First-principles data

HSE06 predicts that a vacant O site near the interface of orthorhombic-phase Hf₀.₅Zr₀.₅O₂(100) on amorphous SiO₂ (orthorhombic Hf₀.₅Zr₀.₅O₂ side, distance to interface 1 = 1.8 Å) (remark: one site in one model; this method missed its lab check) has an ε(0/-2) − E_VBM (orthorhombic Hf₀.₅Zr₀.₅O₂) of 5.14 eV.